Simulation summary

formula & system & theory & remark & Bader charge of H [e] \\
\hline
H_O in low-density a-InGaZnO4 (5.24 g/cm³) & H bound to Zn/In at 1.72/1.91 Å, q = 0, no O closer to H than the one at 2.70 Å & DFT-r2SCAN & a learned potential made the glass & -0.38 \\